Computed values

Rb2Co3S4 in #69 / SevenNet-0 (machine-learned potential) / volume 21.2 Å³/atom
LaErPAs in #160, +1% strain applied along the [0001] axis / SevenNet-0 (machine-learned potential) / volume 25.8 Å³/atom